Computed values

LaN [Fddd], cell parameters taken from LaO by DFT-HSE06 → calculated band gap 0.0 eV
MoGeO₂ [R3̄m], uniaxial [112̄0] strain of -1% by HSE12s → calculated band gap 0.0 eV
Mg₄Hg₂SeTe₅ [P3m1], uniaxial [112̄0] strain of -0.8% by evGW@r²SCAN → calculated band gap 0.8 eV
LuO₂ [C2/m] by DFT-PBEsol → calculated band gap 3.7 eV